DFT results

Compound; Space group; Functional; Remark; Formation energy [eV/atom]; experiment
NaLi2I3Br6; C2/m; PBEsol; -; -0.97; -
Al2VAsO8; F-43m; r²SCAN; -; -2.31; -
MgCdZnWO6; R3; RPA@r2SCAN; -; -2.10; -
Y6P3TeS2; C2/m; r²SCAN; -; -2.02; -
W2MoSi; Ama2; r²SCAN; -; -0.15; -
MgZn2Sn2Se5; R3m; optB86b-vdW; doubtful: it includes the strain energy of another functional's geometry; -0.59; -
Sc2CuGa3; P3m1; PBEsol; -; -0.61; -
In2Al4P3Sb3; P3m1; HSE06; -; -0.35; -
NiAgCu2; P2/m; revTPSS; doubtful: it includes the strain energy of another functional's geometry; 0.15; -
In4Al2N5P; P3m1; r2SCAN+SOC; -; -0.39; -
Mg2TeF2; I4/mmm; r²SCAN; -; -2.47; -
LaGaSiN; P4/nmm; r²SCAN; -; -0.77; -
MoRu7; P-6m2; HSE06; -; 0.03; -
Sr2Zn3Ge; R-3m; HSE06; doubtful: it includes the strain energy of another functional's geometry; -0.22; -
BaMg2AgGa; I4mm; HSE06; -; -0.27; -
Mg2CdHgZnSe5; Cm; optB88-vdW; doubtful: it includes the strain energy of another functional's geometry; -0.81; -
NaYS2; P-3m1; HSE06; -; -2.00; -
CaMn2As2; P2_1/m; PET-OMat-S (machine-learned potential); -; -0.51; -
FeAl; Cmcm; PET-OMat-S (machine-learned potential); -; -0.16; FeAl (B2, Pm-3m): formation enthalpy -50 kJ/mol
Hf2GaSi3; R-3m; HSE06; doubtful: it includes the strain energy of another functional's geometry; -0.12; -
SnGe3Te4; P3m1; r2SCAN+rVV10; -; -0.02; -
AgAu3C4N4S4; Pm; PET-OMAD-S+D3(BJ) (machine-learned potential); -; 0.41; -
AgCd2TlSe4; I-42m; rSCAN; doubtful: it includes the strain energy of another functional's geometry; -0.49; -
ordered GaSe0.5S0.5; R3m; SCAN+rVV10; doubtful: it relaxed to a cell whose proportions differ from the given one's by over 8%; -0.36; -